Simulation summary

Li2CePuCl8 [P2/m]; r2SCAN+U; conduction-band density-of-states effective mass 17 m₀; conduction-band effective DOS at 300 K 1.8e+21 cm⁻³; energy separation to the next conduction band of the same spin 0.18 eV; spin splitting between the conduction band edges 1.53 eV; hole DOS mass mdh 21 m₀; effective density of states at the valence band edge at 300 K 2.4e+21 cm⁻³
BaAl2Ti2O8 [P-3]; r²SCAN; conduction-band density-of-states effective mass 24 m₀; conduction-band effective DOS at 300 K 2.9e+21 cm⁻³; energy of the next conduction band above the lowest one 0.00 eV; mh 5.0 m₀; hole DOS mass mdh 11 m₀; effective density of states at the valence band edge at 300 K 8.9e+20 cm⁻³
RaLaBr5 [C2/c, monoclinic]; r2SCAN+rVV10; conduction-band density-of-states effective mass 36 m₀; conduction-band effective DOS at 300 K 5.5e+21 cm⁻³; energy of the next conduction band above the lowest one 0.00 eV; mh 1.3 m₀; hole DOS mass mdh 1.3 m₀; effective density of states at the valence band edge at 300 K 3.6e+19 cm⁻³
Ba2Sb2O2Se3 [C2/m]; r2SCAN+rVV10; conduction-band density-of-states effective mass 2.2 m₀; conduction-band effective DOS at 300 K 8e+19 cm⁻³; energy of the next conduction band above the lowest one 0.62 eV; mh 0.52 m₀; hole DOS mass mdh 0.76 m₀; effective density of states at the valence band edge at 300 K 1.7e+19 cm⁻³
Hg4OF6 [P63mc, hexagonal]; r²SCAN; conduction-band density-of-states effective mass 0.23 m₀; conduction-band effective DOS at 300 K 2.8e+18 cm⁻³; energy of the next conduction band above the lowest one 3.40 eV; mh 4.7 m₀; hole DOS mass mdh 6.5 m₀; effective density of states at the valence band edge at 300 K 4.1e+20 cm⁻³
C4H6AgN3 [Pna21, orthorhombic]; r2SCAN+rVV10; conduction-band density-of-states effective mass 1.7 m₀; conduction-band effective DOS at 300 K 5.7e+19 cm⁻³; energy of the next conduction band above the lowest one 0.00 eV; mh 2.1 m₀; hole DOS mass mdh 2.2 m₀; effective density of states at the valence band edge at 300 K 7.9e+19 cm⁻³
AgZnF5 [P-1, triclinic]; r²SCAN; conduction-band density-of-states effective mass 5.6 m₀; conduction-band effective DOS at 300 K 3.4e+20 cm⁻³; energy of the next conduction band above the lowest one 0.20 eV; mh 2.3 m₀; hole DOS mass mdh 4.8 m₀; effective density of states at the valence band edge at 300 K 2.6e+20 cm⁻³
Cs2UOBr5 [I4mm]; r2SCAN+U; conduction-band density-of-states effective mass 28 m₀; conduction-band effective DOS at 300 K 3.7e+21 cm⁻³; energy separation to the next conduction band of the same spin 0.00 eV; hole DOS mass mdh 24 m₀; effective density of states at the valence band edge at 300 K 2.9e+21 cm⁻³; separation of the two highest valence bands in the VBM spin channel 0.50 eV
Cd2GeTe4 [I-4, tetragonal]; r2SCAN+rVV10; conduction-band density-of-states effective mass 0.18 m₀; conduction-band effective DOS at 300 K 1.9e+18 cm⁻³; energy of the next conduction band above the lowest one 1.20 eV; mh 0.47 m₀; hole DOS mass mdh 1.2 m₀; effective density of states at the valence band edge at 300 K 3.2e+19 cm⁻³
C22H16CoN14S2 [P-1, triclinic]; r2SCAN+rVV10; conduction-band density-of-states effective mass 7.8 m₀; conduction-band effective DOS at 300 K 5.5e+20 cm⁻³; energy separation to the next conduction band of the same spin 0.70 eV; spin splitting between the conduction band edges 0.73 eV; mh 30 m₀; hole DOS mass mdh 7.5 m₀
K3Sc2CrSe6 [C2/m, monoclinic]; r2SCAN+rVV10; conduction-band density-of-states effective mass 4.7 m₀; conduction-band effective DOS at 300 K 2.5e+20 cm⁻³; energy separation to the next conduction band of the same spin 0.00 eV; spin splitting between the conduction band edges 0.23 eV; mh 0.74 m₀; hole DOS mass mdh 1.0 m₀
BaAl2Ge2O8 feldspar; r²SCAN; conduction-band density-of-states effective mass 0.45 m₀; conduction-band effective DOS at 300 K 7.6e+18 cm⁻³; energy of the next conduction band above the lowest one 1.50 eV; mh 13 m₀; hole DOS mass mdh 19 m₀; effective density of states at the valence band edge at 300 K 2.1e+21 cm⁻³
C26H24CuN6O6 [P-1]; r2SCAN+rVV10; conduction-band density-of-states effective mass 9.0 m₀; conduction-band effective DOS at 300 K 6.7e+20 cm⁻³; energy separation to the next conduction band of the same spin 0.35 eV; spin splitting between the conduction band edges 0.36 eV; hole DOS mass mdh 12 m₀; effective density of states at the valence band edge at 300 K 1.1e+21 cm⁻³
FeSiP3O11 [R-3c]; r2SCAN+U; conduction-band density-of-states effective mass 46 m₀; conduction-band effective DOS at 300 K 7.7e+21 cm⁻³; energy separation to the next conduction band of the same spin 0.00 eV; mh 19 m₀; hole DOS mass mdh 14 m₀; effective density of states at the valence band edge at 300 K 1.4e+21 cm⁻³
Ca3Ga3N5 [P-1, triclinic]; r²SCAN; conduction-band density-of-states effective mass 0.26 m₀; conduction-band effective DOS at 300 K 3.3e+18 cm⁻³; energy of the next conduction band above the lowest one 1.52 eV; mh 1.3 m₀; hole DOS mass mdh 1.7 m₀; effective density of states at the valence band edge at 300 K 5.6e+19 cm⁻³
MgIn2F4 [I4/mmm, tetragonal]; r²SCAN; conduction-band density-of-states effective mass 1.2 m₀; conduction-band effective DOS at 300 K 3.1e+19 cm⁻³; energy of the next conduction band above the lowest one 0.56 eV; mh 1.1 m₀; hole DOS mass mdh 6.0 m₀; effective density of states at the valence band edge at 300 K 3.7e+20 cm⁻³